Q: What does r2SCAN give for Ba3Nb2O7 in I4/mmm?
A: The compression modulus is 142 GPa.

Task: estimate the r2SCAN result for PtGe2O6 in P42/mnm, no. 136 (nonmagnetic calculation).
Answer: compression modulus 258 GPa

Q: What does r²SCAN+rVV10 give for LiAgAl2Te4 in Pc, no. 7?
A: The compression modulus is 39 GPa.

Task: estimate the r²SCAN+U result for KSr2Ti2OsO9 in P-3m1, no. 164.
Answer: compression modulus 188 GPa

Q: What does r²SCAN+U give for Fe11O16 in Cmc21, no. 36?
A: The compression modulus is 176 GPa.

Q: What does r2SCAN give for Mn2FeSe3 in P4/nmm, no. 129?
A: The compression modulus is 47 GPa.

Task: estimate the r²SCAN+rVV10 result for Pd2SnS12 in P1, no. 1.
Answer: compression modulus 25 GPa

Q: What does r2SCAN give for MgNi2Pd9Te2 in Pm, no. 6?
A: The compression modulus is 135 GPa.

Q: What does r2SCAN give for NaCu2Mg2CrV4O16 in C2/m?
A: The compression modulus is 120 GPa.

Task: estimate the r2SCAN result for Sm3Ir3O11 in Pn-3, no. 201.
Answer: compression modulus 167 GPa

Task: estimate the r2SCAN result for YVGe in I4/mmm, no. 139.
Answer: compression modulus 88 GPa

Q: What does r2SCAN give for CsMn2P2 in I4/mmm, no. 139?
A: The compression modulus is 31 GPa.

Q: What does r2SCAN give for Sr2Ca2Ru5Os3As8 in P2, no. 3?
A: The compression modulus is 77 GPa.

Task: estimate the r2SCAN result for MnAl3N4 in P3m1, no. 156.
Answer: compression modulus 196 GPa

Task: estimate the r2SCAN result for CoNi6Ga in P4/mmm, no. 123.
Answer: compression modulus 210 GPa

Task: estimate the r²SCAN+rVV10 result for AgCuI2 in I-42d, no. 122.
Answer: compression modulus 39 GPa

Task: estimate the r2SCAN result for LaCr2Si2 in I4/mmm, no. 139.
Answer: compression modulus 91 GPa

Q: What does PBEsol give for TaMn in Pm-3m?
A: The compression modulus is 260 GPa.

Q: What does r²SCAN+D4 give for Ac2PtBiSb in P-6m2, no. 187?
A: The compression modulus is 72 GPa.

Q: What does r2SCAN give for beryllium monoxide in Pa-3, no. 205?
A: The compression modulus is 202 GPa.
Experimentally, BeO (P63mc) has a bulk modulus of 220.1 GPa (298 K, isothermal).

Q: What does r2SCAN give for CaY3Co4C4 in P-42m, no. 111?
A: The compression modulus is 123 GPa.

Q: What does r2SCAN give for AgCu3Ni2Ge2S8 in P2, no. 3?
A: The compression modulus is 79 GPa.

Q: What does r2SCAN give for Ta2Mo2C3 in P4/nmm, no. 129?
A: The compression modulus is 321 GPa.

Q: What does r²SCAN+U give for Al2WO6 in P-31m, no. 162?
A: The compression modulus is 271 GPa.